Calculated properties

Formula	Symmetry	Theory	Absorption cross section per unit volume of a small sphere in water from 400 to 700 nm [μm²/μm³]	Absorption cross section per unit volume of a small sphere in water from 700 to 1350 nm [μm²/μm³]
Al₃Zr₂Si₂	C2/m, #12	r²SCAN	11	5.2